Calculated properties

DFT (r2SCAN) run on CrPd₆W (space group Pmm2, #25) finished: DOS within ~0.4 eV of EF = 0.744 states/eV per atom, maximum local spin moment = 3.503 Bohr magnetons